First-principles data

Crystal  System  Functional  Remark  Change in enthalpy on reaction, ΔH, at 298 K [eV]
reaction Ni(EtCp)2(g) + 7/4 HCHO(g) → Ni(s) + 9/4 cyclo[C(CHCH3)CHCHCHCH](g) + 7/4 H2O(g)  -  ωB97M(2) with measured sublimation enthalpies  the same calculation in ωB97M-V missed its lab check  0.58
reaction 1/3 [CuCl]3(g) + 1/2 chd(g) → Cu(s) + 1/2 C6H6(g) + HCl(g)  chd: 1,3-cyclohexadiene  ωB97M-V with measured sublimation enthalpies  this method missed its lab check  -0.17